Simulation summary

amorphous InGaZnO4 generated with a cooling rate of 3 K/ps, O atom (bonded to 2 In and 1 Ga; 2.90 Å from the defect) at an O vacancy holding one H (charge +1; as H on metal; the missing O was bonded to 3 In and 1 Zn; nearest metals Zn at 2.0 Å, In at 2.0 Å, In at 2.7 Å, In at 3.1 Å and Ga at 3.3 Å) by r²SCAN (remark: such values missed their lab check; a learned potential made the glass) => electric quadrupole coupling constant C_Q of the O-17 nucleus 5.87 MHz, EFG tensor asymmetry 0.37